Computed values

Task: estimate the SevenNet-l3i5 (machine-learned potential) result for Au1 Cu2 Ni3 Sn2 in Amm2, #38 (remark: without LO-TO splitting).
Answer: ω_max(Γ) 219 cm⁻¹

Task: estimate the PBEsol result for Cu1 In1 Sb1 Te4 in Imma, #74 (remark: without LO-TO splitting).
Answer: ω_max(Γ) 178 cm⁻¹

Q: What does PBEsol give for Ti3Au in Pm-3m (on the lattice of Ti3Cu) (remark: without LO-TO splitting)?
A: The ω_max(Γ) is 306 cm⁻¹.

Q: What does HSE06 give for Hf1 Mo4 N2 Si1 in P-6m2, #187 (remark: without LO-TO splitting)?
A: The ω_max(Γ) is 479 cm⁻¹.

Q: What does PET-MAD-S 1.6+D3(BJ) (machine-learned potential) give for Be1 Ca1 P2 Se3 Te3 in P1, #1 (remark: without LO-TO splitting)?
A: The ω_max(Γ) is 520 cm⁻¹.

Task: estimate the PBEsol result for Sn2SeTe in P4/mmm (on the lattice of Ge2SeTe) (remark: without LO-TO splitting).
Answer: ω_max(Γ) 175 cm⁻¹

Task: estimate the PBEsol result for Ge1 Sn4 Te5 in R-3m, #166 (remark: without LO-TO splitting).
Answer: ω_max(Γ) 144 cm⁻¹

Q: What does r2SCAN give for AlYZn2 in Fm-3m (remark: without LO-TO splitting)?
A: The ω_max(Γ) is 205 cm⁻¹.

Q: What does PBEsol give for Au1 Ni1 Pd2 Sn4 in P-3m1, #164 (remark: without LO-TO splitting)?
A: The ω_max(Γ) is 240 cm⁻¹.

Task: estimate the PBEsol result for Ge2 Ni3 Si1 Zr3 in P-62m, #189 (remark: without LO-TO splitting).
Answer: ω_max(Γ) 335 cm⁻¹

Task: estimate the PBEsol result for Cu2Ag6In in Immm (remark: without LO-TO splitting).
Answer: ω_max(Γ) 174 cm⁻¹

Q: What does PBEsol give for Ag3 Rh1 Sc4 in P4/mmm, #123 (remark: without LO-TO splitting)?
A: The ω_max(Γ) is 251 cm⁻¹.